[PBEsol ΔSCF on r²SCAN+rVV10 geometries] pristine Ru(0001), C atom (bonded to N and 3 C) of intact adsorbed tBuNH2, coverage 0.99 per nm² (remark: not checked against measurements): core-level C 1s binding-energy shift (relative to C bonded to N and 3 C in gaseous tBuNH2, after adding the adsorbate-free surface's work function) = -0.06 eV
[ωB97M-V//ωB97X-D3(BJ)] gas-phase dissociative electron attachment e⁻ + Ir(dmae) → Ir⁻ + dmae, dmae: 2-dimethylaminoethoxo (remark: not checked against measurements): Eth (thermochemical, 0 K) = 1.95 eV
[transition-state theory on rev-vdW-DF2//r²SCAN+rVV10] bare TiN(100) surface, reaction Mo(NtBu)2(NMe2)2 → Mo(NtBu)2(NMe2)* + NMe2* (Mo(NtBu)2(NMe2)2 = bis(tert-butylimido)bis(dimethylamido)molybdenum) at a full inhibitor layer of bis(dimethylamino)dimethylsilane (bound by SiMe2(NMe2)2 → SiC4H12N* + C2H6N*; 1.1 per nm²), less one molecule per cell,, 1.78 nm² cell, gas at 10 Pa (remark: not checked against measurements; an unconfirmed saddle; with estimated vibrations): kB T² d ln k/dT for the reaction from the adsorbed state at 250 °C = 1.69 eV, decadic logarithm of the rate coefficient in s⁻¹ for reaction out of the adsorbed state at 250 °C = -3.2, base-10 logarithm of the reverse rate coefficient in s⁻¹ at 250 °C = -2.3, log10 of the reaction probability at 250 °C = -0.1
[PBEsol] the La vacancy on La-terminated C15 Al2La(111), ideal cut (remark: the same calculation in r2SCAN missed its lab check on pure metals' adatoms; another, rearranged cut of this plane is lower; this ideal face wouldn't be stable in equilibrium): saddle-point energy for migration relative to the initial site = 0.90 eV, activation energy for diffusion (formation + migration), stoichiometric crystal at 300 °C = 1.06 eV
[r²SCAN+rVV10] bare Cu(111), reaction pyrrole → C4H4N* + H* (by C-H scission), 0.88 nm² cell (remark: this method missed its lab check on barriers): energy barrier with respect to the adsorbed state = 1.39 eV, transition-state energy relative to the separated reactants = 0.49 eV
[ωB97X-D3(BJ)] gaseous Hf(OMe)4(NHMe2), name: (dimethylamine)tetramethoxohafnium: largest oxygen–hafnium–oxygen bond angle = 119 °
[RPBE//r²SCAN+rVV10] Si(100) 2×1 with both atoms of every dimer bearing one H, etch step (*Si)2(*SiH)SiF + HCl(g) → (*Si)(*SiH)SiClF + *SiH (HCl breaking the Si-Si back bond), 1.18 nm² cell (remark: not checked against measurements): E_ads before reaction (negative = bound) = 0.10 eV, energy of reaction, separated reactants to product = 0.10 eV
[HSE06] Mo_W–V_Se complex in free-standing monolayer 2H-WSe2: equilibrium charge state at midgap = 0.00 e, highest thermodynamically stable charge state = 0.00 e, smallest stable q (signed) = -1 e